Computed values

| Compound | Space group | Method | r2SCAN mean in-plane electron effective mass me* [m_e] |
|---|---|---|---|
| GaSeBr | Pmn21, orthorhombic | derived from a calculation of effective masses (r2SCAN on HSE06+D3's structure, without spin-orbit coupling) | 0.27 |
| GaSeCl | P3m1 | derived from a calculation of effective masses (r2SCAN on HSE06+D3's structure, without spin-orbit coupling) | 0.16 |